formula & symmetry & method & D$_{calc}$ [g/cm^3] & E$_{coh}$ [eV per atom] & electronic density of states at the Fermi level N(E$_F$) [per eV per atom] \\
\hline
As1 La1 N1 Ni2 & Cmcm, #63 & DFT-r2SCAN & 7.87 & 5.01 & 0.70 \\